First-principles data

Q: What does DFT-PBEsol give for a (100) slab of ScIrGa (space group #62) (d_slab = 9.5 Å)?
A: The vacuum work function is 3.24 eV.